At the HSE06 hybrid DFT level, V₂Ru₃Zn [P4/mmm] (under uniaxial strain of -2.4% in the [001] direction) shows a volume of 13.1 Å³ per atom.